- β-trisilicon tetranitride, defect pair of Ti incorporated on the Si sublattice and the N vacancy, ground-state configuration in each charge state: DFT (r2SCAN) (remark: the supercell may bias an open shell's anisotropy; not checked against measurements) rate of change of formation energy with (001) in-plane biaxial tensile strain at charge 0 -16 meV/%, dE_f/dε for uniaxial stress ∥ [100] (ε > 0 in tension, q = 0, min. over orientations) -19 meV/%, highest slope of formation energy vs. tensile strain among defect orientations, uniaxial stress along [100], charge 0 5 meV/%
- near-interface V_As in a pseudomorphic In0.5Ga0.5P/GaAs(001) heterostructure, 2.1 Å deep in GaAs, measured from interface 1, 4-fold coordinated by Ga: DFT (r2SCAN) (remark: one site in one model; the defect moves or rebonds away from this site; not converged with the cell's size; the same calculation in HSE06 missed its lab check) defect transition level (-1/-3) above EV of GaAs 0.71 eV
- aqueous conversion of [MoO2(C2HO4)2(C2O4)]²⁻ (distorted octahedral, singlet, ligand bound by 4 carboxyl O, protonated at carboxyl O ×2) to [MoO(C2O4)3]²⁻ (pentagonal bipyramidal, singlet, ligand bound by 6 carboxyl O), balanced by liquid water; ligand, in any protonation state: oxalate: LC-ωPBE-D3(BJ)/SMD//B3LYP-D4 with no outer waters (remark: not checked against measurements) Gibbs energy change under standard-state conditions at 25 °C 20.8 kJ mol⁻¹
- HfZrO4 (hafnium zirconate) in Pc, Au incorporated on the Hf sublattice, polar orthorhombic phase, Hf and Zr in alternate (001) planes, charge -2, spin 1/2, about C1 symmetry, nucleus: O with 1 Hf at 2.14 Å, 2 Zr at 2.15 to 2.23 Å and 1 Au at 2.24 Å, 2.24 Å from the atom with the most spin: hybrid DFT (HSE06) p-projected spin magnetization within the atom's PAW sphere 0.074 electrons
- isolated Ir adatom at an In-alloyed A-type step edge on Ir(111) (In in alternate edge sites): DFT (PBEsol) (remark: the same calculation in r2SCAN+rVV10 missed its lab check on barriers; the adatom is metastable, as it's lower once it enters or rearranges the surface; the added element's arrangement is assumed) descent saddle-point energy for the exchange mechanism, relative to the upper-edge adsorption site 0.207 eV, ΔEES for the exchange mechanism, ETS(descent) − ETS(terrace) -0.408 eV
- out-diffusion of carbon at the (100) face of molybdenum, 1.3 C nm⁻², initial state: lowest-energy site 2.15–4.3 Å deep, final state: lowest-energy site ≤ 2.15 Å deep: BEEF-vdW on rescaled rev-vdW-DF2 geometries (remark: the same calculation in rev-vdW-DF2 missed its lab check) overall activation energy (no ZPE) 1.42 eV
- amorphous SiO2 surface at a coverage of 4.1 OH per nm², Hf atom (in C12H28HfO4; bonded to 4 O, and to O of the surface) of reacted Hf(OiPr)4 (split into C9H21HfO3 (on O) and C3H7O (on Si)), adsorbate coverage of 0.34 per nm²: r²SCAN+rVV10 (remark: one small patch, and a learned potential made the glass; the surface is metastable, as it has a lower form; other products may be lower) Hf-O bond length (min) 1.91 angstrom, longest Hf–O bond length 2.47 angstrom, adsorbate–surface Hf–O bond length 2.02 angstrom, z − z(top heavy atom of the adsorbate-free surface) 0.6 angstrom
- ferroelectric orthorhombic hafnium(IV) oxide, defect pair of La incorporated on the Hf sublattice and N incorporated on the O sublattice, ground-state configuration in each charge state: DD-r²SCAN (remark: not checked against measurements) (+/2+) charge transition level above the VBM 2.01 eV, pressure coefficient of ε(+2/+1) − EV 1 meV/GPa, d[EC − ε(+2/+1)]/dP 10 meV/GPa
- the aqueous cleavage of the In-N bond of InCl2(H2O)-NHIn(OH)2(H2O) (a cluster model of InN) by H3PO4, 3 further explicit waters, etchant at 1 mol/L, a path on which the metal first binds the new group: r²SCAN-D4/SMD//B3LYP-D4 (remark: this method missed its lab check; the metal has fewer neighbors than in many solids, so may react far more easily than its film; the metal may hold too few waters; ωB97M-V's barriers on metals are below measured ones; forms with a further bridge, which can be much lower, were left out) overall free-energy barrier ΔG‡ (25 °C, largest climb from the reactants or any earlier minimum) 68.9 kJ mol⁻¹, common logarithm of the transition-state theory (TST) rate per bond per second in 1 molar etchant at 25 °C 0.7
- amorphous In-Ga-Zn oxide (In:Ga:Zn = 1:2:1), O atom (bonded to 2 In and 2 Ga; 3.89 Å from the defect) at interstitial H (charge +1; as a hydroxyl; nearest metals Zn at 2.3 Å, In at 2.4 Å, Ga at 2.6 Å, In at 2.6 Å and Ga at 2.8 Å): LAK on r²SCAN geometries (remark: such values missed their lab check; a learned potential made the glass; the sign means little, as η is near 1) ¹⁷O QCC (C_Q) 1.64 MHz
- wurtzite AlN co-doped with Mg (8.33% of cation sites) and Si (8.33% of cation sites), (0001) layer under equibiaxial strain of -2%, one Al40Mg4Si4N48 special quasi-random cell, domain-wall-free polarity inversion through the h-BN-like layered structure: HSE06 on r²SCAN+rVV10 geometries theoretical band gap Eg (at the transition state) 4.67 eV
- gaseous SiMe2(NEt2), name: (diethylamido)dimethylsilicon: G0W0@ωB97X-D3(BJ)//ωB97X-D3(BJ) (remark: not checked against measurements) negative of the energy of occupied level 19 relative to vacuum, counted from the highest, degenerate levels grouped 22.0 eV, negative of the energy of occupied level 20 relative to vacuum, counted from the highest, degenerate levels grouped 22.5 eV, negative of the energy of occupied level 21 relative to vacuum, counted from the highest, degenerate levels grouped 23.0 eV, negative of the energy of occupied level 22 relative to vacuum, counted from the highest, degenerate levels grouped 24.3 eV, negative of the energy of occupied level 23 relative to vacuum, counted from the highest, degenerate levels grouped 27.6 eV
- C (carbon) in Fd-3m, defect pair of substitutional O and substitutional Sn, q = 0, point group Cs: PBEsol at r²SCAN's lattice average distance between the defect O atom and 2 neighboring C atoms 1.397 angstrom
- the reaction SiH3SiH* → SiH3* + SiH* on Ni/Si-terminated NiSi(010) (axes b < a < c): RPBE//rev-vdW-DF2 (remark: the saddle has no imaginary mode on a rigid slab; the saddle is mainly another motion than the bond's breaking) activation energy from the adsorbed reactant 0.47 eV
- third saddle point along the reaction path for In–N bond rupture by H3PO4 in water-solvated InCl2(H2O)-NHIn(OH)2(H2O) (cluster model for InN), 3 further explicit waters, etchant at 1 mol/L, a path on which the metal first binds the new group; at this point: In-N breaks, In-O breaks and H transfer: B3LYP-D4/C-PCM In(central)–N(leaving) bond length 2.888 angstrom, imaginary frequency magnitude 132 cm⁻¹
- interstitial H near the interface of amorphous Al2O3 on bixbyite In2O3(001), 0.9 Å into the bixbyite In2O3 from interface 1, bonded to 1 O at charge +1, bonded to 1 Al + 1 In at charge -1: hybrid DFT (HSE06) (remark: one site in one model; one charge is only metastable; includes a wider rearrangement of the stack; its depth differs with its charge; this method missed its lab check) Et − Ev (+1/-1), a-Al2O3 4.25 eV, CTL (+1/-1) depth below the a-Al2O3 CBM 1.19 eV